First-principles data

DFT (r2SCAN) run on am-InGaZnO4, O atom (bonded to 2 In, 1 Ga and 1 Zn; 2.75 Å from the defect) at an O vacancy holding one H (charge +1; as H on metal; the missing O was bonded to 2 In and 1 Ga; nearest metals Ga at 1.9 Å, In at 2.1 Å, In at 2.7 Å, In at 3.5 Å and In at 3.6 Å) (remark: not checked against measurements; a learned potential made the glass; without the cell's charged background, about 0.2 eV higher per unit of positive charge; with the core hole its sign may differ) finished: initial-state O 1s core-level shift (CLS) from the mean O binding energy in the defect-free film = 0.06 eV, initial-state oxygen 1s core-electron binding energy minus that of the same atom without the defect = 0.04 eV